Calculated properties

TiB2 [P6/mmm], dissolved Co, rich limits set by the pure elements or spontaneous vacancies, ignoring other compounds | optB86b-vdW on r2SCAN geometries (remark: the same calculation in r2SCAN missed its lab check; may not be converged with the cell's size; this route is in doubt) | equilibrium activation energy of diffusion by Ti vacancies, from its most stable site (Ti-rich) 12.35 eV | equilibrium activation energy of diffusion by Ti vacancies, from its most stable site (B-rich) 6.78 eV